PrPt2H2 (space group P6/mmm), (10-11) surface by r2SCAN meta-GGA => workfunction 3.9 eV